Simulation summary

| crystal | space group | functional | remark | result |
|---|---|---|---|---|
| HgAsP | C2 | r2SCAN+rVV10 | - | N(E_F) including spin-orbit coupling 0.23 per eV per atom |
| KEuMo2O8 | P-1 | r²SCAN | - | conduction-band effective mass along a 18 mₑ |
| Zr5AgIn4 | P4/mmm | r²SCAN | - | Fermi-level density of states 0.57 per eV per atom |
| SrMn2(PO4)2 | P-1 | r2SCAN+U | - | B_0 84 GPa |
| Zr3NbC4 | Cmmm | r²SCAN | - | mean Bader charge on zirconium atoms 1.99 e; mean Bader charge on niobium atoms 1.90 e; mean Bader charge on carbon atoms -1.97 e |
| Sc2Rh3Ir3B4 | P2/m | r²SCAN | - | Sc 3d PDOS at E_F (states/eV/Sc atom) 0.45; Rh 4d PDOS at E_F (states/eV/Rh atom) 0.39; Ir 5d PDOS at E_F (states/eV/Ir atom) 0.15; B 2p PDOS at E_F (states/eV/B atom) 0.13 |
| Cu2BS3 | Cmc2_1 | r²SCAN | - | resistivity × MFP, worst axis 26.2 ×10⁻¹⁶ Ω m² |
| GaVF4 | C2/c | r2SCAN+U | - | theoretical E_g^dir 1.60 eV |
| MgRu2Ge2 | P4/mbm | r²SCAN | - | ω_p 4.31 eV; rms Fermi velocity ⟨v_F²⟩^(1/2) 5.53 ×10⁵ m/s; product of resistivity and mean free path 15.1 ×10⁻¹⁶ Ω m²; lowest free-carrier plasma energy 4.09 eV; maximum plasma frequency 4.72 eV; resistivity scaling figure of merit ρλ for the best axis 12.6 ×10⁻¹⁶ Ω m² |
| Lu2(SO4)3 | R-3c | HSE06 | - | theoretical E_g^dir 7.79 eV; theoretical fundamental gap including spin–orbit effects 7.79 eV |
| C8H5FeNO2S | P-1 | r2SCAN+rVV10 | - | effective mass of electrons 10.00 mₑ |
| Mg6Ir | Cmcm | r²SCAN | - | shear modulus of elasticity 29.0 GPa; modulus of elasticity 74.4 GPa; Poisson's ratio ν 0.28; mass density 3.97 g/cm^3; hydrostatic bulk modulus 57.0 GPa; universal anisotropic index 0.18 |
| Tb2GeNbN5 | Cmc21 | r2SCAN shifted to the HSE06 gap | 4f levels left out | theoretical onset energy in excess of the band gap E_g 0.46 eV; absorption threshold for vertical transitions at α = 10 μm⁻¹ 2.38 eV; direct-transition absorption coefficient α(589 nm) 7.1 per μm; η_max of an ideal 0.5 μm thick solar cell (direct transitions only) 21.1 % |
| Tl2BiGaO4 | Pmn2_1 | r2SCAN+rVV10 | - | intralayer electron effective mass 0.46 mₑ; n-type DOS effective mass 2.0 mₑ; N_C (300 K) 6.9e+19 cm^-3; energy separation between the two lowest conduction bands 0.00 eV; effective hole mass 1.2 mₑ; in-plane effective mass of holes 0.98 mₑ |
| Mg2Rh5SiB2 | P4/mbm | r²SCAN | metallic, and in good metals electrons carry most of the heat | Pugh's ratio B/G 2.04; longitudinal wave velocity 6.63 km s⁻¹; transverse speed of sound 3.61 km s⁻¹; average sound velocity 4.02 km s⁻¹; Debye temperature θ_D 518 K; κ_min 1.4 W/m·K |
| Sr2Cu2US5 | C2/m | r²SCAN | - | main component V_zz of the EFG tensor at Sr 4.00 ×10²¹ V/m²; (V_xx − V_yy)/V_zz at the Sr site 0.12; absolute value of eQV_zz/h at the strontium nucleus 29.5 MHz; highest-frequency Sr NQR line 4.91 MHz; main component V_zz of the EFG tensor at Cu 2.23 ×10²¹ V/m²; (V_xx − V_yy)/V_zz at the Cu site 0.42 |